Simulation summary

At the DFT (PBEsol) level, MgScSe2I (space group #119) (pressure: 4.5 GPa) shows an atomic volume of 26 Å3/atom.